DFT results

Fe3GaAl2 (P4/mmm), -3.6% biaxial strain in the (001) plane, other dimensions held / r²SCAN (remark: doubtful: it relaxed to a cell whose proportions differ from the given one's by over 8%) / lowest optical phonon frequency at Γ (imaginary shown as negative): -123.8 1/cm
Al-Ni compound AlNi (No. 166) / GGA-PBEsol / lowest optical phonon frequency at Γ (imaginary shown as negative): 199.6 1/cm
HfTi2Te6 (P-31m) / r²SCAN+D3(BJ) / lowest optical phonon frequency at Γ (imaginary shown as negative): 69.04 1/cm
LaAl2Sb (lanthanum aluminum antimonide) (No. 123) / MACE-MPA-0 (machine-learned potential) / lowest optical phonon frequency at Γ (imaginary shown as negative): 22.92 1/cm
KAuSe (Cmcm) / r²SCAN / lowest optical phonon frequency at Γ (imaginary shown as negative): 19.89 1/cm
BaYbB2O6 (R-3) / SevenNet-0 (machine-learned potential) / lowest optical phonon frequency at Γ (imaginary shown as negative): 58.41 1/cm
Bi3GaSeTe5 (No. 6) / r²SCAN+rVV10 / lowest optical phonon frequency at Γ (imaginary shown as negative): -37.96 1/cm
In2Ga2P3Bi (No. 160) / PET-OMAD-S (machine-learned potential) / lowest optical phonon frequency at Γ (imaginary shown as negative): 34.12 1/cm
LaAgTe (P4/nmm) / HSE / lowest optical phonon frequency at Γ (imaginary shown as negative): 39.09 1/cm
LuZn2SbSO5 (P1) / GGA-PBEsol / lowest optical phonon frequency at Γ (imaginary shown as negative): 87.82 1/cm
SnZnAsSb (No. 9) / PET-MAD-S 1.6 (machine-learned potential) / lowest optical phonon frequency at Γ (imaginary shown as negative): 62.60 1/cm
Co-Al compound Co5Al3 (No. 229) / MACE-MPA-0 (machine-learned potential) / lowest optical phonon frequency at Γ (imaginary shown as negative): 102.2 1/cm